compound & space group & method & unit-cell parameter a [Å] & lattice constant b [Å] & c-axis lattice parameter [Å] & mass density [g/cm3] & mean nearest-neighbour distance [Å] & conventional unit-cell parameter β [°] \\
\hline
monoclinic GeSi$_2$N$_4$ & Cc & PBE & 6.578 & 9.393 & 5.721 & 4.239 & 1.762 & 125.0 \\